First-principles data

Task: estimate the hybrid DFT (HSE06) result for V2MoO8 (Cmm2).
Answer: calculated Eg (direct) 2.61 eV and calculated Eg^SOC 2.12 eV

Q: What does DFT (r2SCAN) give for Sr₂Mg₂ON₂ (R3̄m, #166)?
A: The volume is 15.1 Å^3/atom.

Task: estimate the DFT (r2SCAN) result for HfNi₄Cu (P6₃mc, #186).
Answer: average formation energy E_f for a vacancy set 1.66 eV

Q: What does DFT (r2SCAN) give for CoRhAlGe₂ (P3m1, #156)?
A: The volume is 14.4 Å^3/atom.

Q: What does r2SCAN+rVV10 give for LiUO3Cl (Imma)?
A: The calculated band gap is 2.12 eV.

Task: estimate the hybrid DFT (HSE06) result for Li4Ba6Mg2NF17 (Cmmm).
Answer: calculated band gap 2.96 eV

Task: estimate the DFT (r2SCAN) result for LiCu3N (Pm-3m).
Answer: E_form 0.13 eV/atom

Q: What does r2SCAN+rVV10 give for a (110)-oriented surface of HgGaF₅ (C2/c, #15) (remark: perhaps lowered by a distortion)?
A: The specific surface energy is 0.51 J/m2.

Task: estimate the DFT (r2SCAN) result for a (210)-oriented surface of ordered NiGe₀.₇₅Si₀.₂₅ (P2₁/m, #11) (NSP calculation).
Answer: specific surface energy 1.53 J/m2

Task: estimate the DFT (r2SCAN) result for Pt₃Sb₂ (Ibam, #72) (NSP calculation).
Answer: E_form -0.38 eV/atom

Task: estimate the DFT (r2SCAN) result for TmPt₉Sb₂ (P3̄m1, #164) (remark: 4f moments left out).
Answer: net magnetic moment μ 0.00 μ_B/atom

Q: What does HSE06+D3 give for Cs₃LiAgCuTeS₂ (P2₁/m, #11)?
A: The net magnetic moment μ is 0.00 μ_B/atom.

Q: What does optB86b-vdW give for Sr3BeIn8I32 (Cm)?
A: The net magnetic moment μ is 0.00 μ_B/atom.

Q: What does r2SCAN+rVV10 give for trihafnium tetranitride (Hf₃N₄) (C2/m, #12)?
A: The E_form is -1.94 eV/atom.

Task: estimate the r2SCAN+rVV10 result for K₂PtSb₂ (Cmmm, #65).
Answer: volume 31.9 Å^3/atom

Q: What does DFT (r2SCAN) give for a (0001)-oriented surface of Zr₉In₄C₆ (R3̄m, #166) (slab: large)?
A: The adsorption energy of CO calculated with the r²SCAN functional is -0.10 eV.

Q: What does DFT (r2SCAN) give for a (211)-oriented surface of LiBaSrOsO₆ (F4̄3m, #216)?
A: The specific surface energy is 0.86 J/m2.

Task: estimate the DFT (r2SCAN) result for La2Pt (Pnnm).
Answer: calculated band gap 0.00 eV

Measurements on HgAl2S4 (tetragonal, chalcopyrite type, I-4) find a density of 4.11 g/cm³ (X-ray density).
Task: estimate the r2SCAN+rVV10 result for HgAl2S4 (Pc).
Answer: crystal density 4.08 g/cc, ΔE vs. competing phases -12 meV per atom and cohesive energy Ec 3.92 eV/atom

Task: estimate the r2SCAN+U result for spinel MnRh₂O₄ (face: (1 0 0)).
Answer: O₂ evolution overvoltage 0.71 V, free energy change from *OH to *O 1.39 eV and free energy of adsorption ΔG_ads of OH 0.07 eV

Task: estimate the DFT (r2SCAN) result for K₂CaSiO₄ (Pca2₁, #29).
Answer: crystal density 2.69 g/cc, ΔE vs. competing phases 27 meV per atom and cohesive energy Ec 5.17 eV/atom

Q: What does RPA, on RPBE's structures give for a (001)-oriented surface of Pt₄CuAg₃ (P2/m, #10) (sites: 1)?
A: The O adsorption energy (RPA) is 1.19 eV, the ΔE_ads of OH at the RPA level is 0.74 eV and the E_ads(O) − E_ads(OH) (RPA) is 0.45 eV.

Task: estimate the r2SCAN+rVV10 result for a (0001)-oriented surface of Mg₁₀ZnO₁₀(OH)F (R3m, #160) (against: CdTe) (remark: from the mean of two unlike faces).
Answer: ionisation energy I at the semilocal level 7.24 eV and CBM depth below vacuum (semi-local functional) 4.06 eV

Q: What does r2SCAN+rVV10 give for Sr₃GeTe (Pnma, #62)?
A: The B0 is 27 GPa.

Measurements on TiB2 (P6/mmm) find a density of 4.5 g/cm³ (hexagonal, hP3) and a cohesive energy of 445 kcal/mol (derived from formation enthalpy at 298 K).
Task: estimate the DFT (r2SCAN) result for AlB2-type TiB2 (P6/mmm).
Answer: crystal density 4.52 g/cc, ΔE vs. competing phases -259 meV per atom, cohesive energy Ec 6.79 eV/atom and density of states at the Fermi level 0.12 per eV per atom

Q: What does DFT-PBEsol give for Ti8C3N4 (P4332)?
A: The bulk resistivity at room temperature is 78.9 μΩ cm.

Q: What does DFT (r2SCAN) give for a (111)-oriented surface of LaNi₂SbP (P4/nmm, #129) (NSP calculation)?
A: The work function Φ is 4.09 eV.

Q: What does DFT (r2SCAN) give for a (011̄8)-oriented surface of K₇La₅H₂O₁₀ (P3̄m1, #164)?
A: The E_vac − E_VBM is 3.60 eV.

Task: estimate the r2SCAN+rVV10 result for the (10-10) surface of AuRhS2 (P63/mmc).
Answer: E_vac − E_VBM 5.61 eV

Task: estimate the DFT (r2SCAN) result for a neutral vacant N site in CaGd₃Tb₄N₈ (I4/mmm, #139) (remark: 4f moments left out).
Answer: change in net magnetic moment per vacancy 2.82 μB

Task: estimate the hybrid DFT (HSE06) result for Ba₃Sb₂O₈ (R3̄m, #166).
Answer: calculated Eg (direct) 4.67 eV and calculated Eg^SOC 4.65 eV

Task: estimate the r2SCAN+rVV10 result for a (010)-oriented surface of monoclinic RhBi₂.
Answer: work function Φ 4.37 eV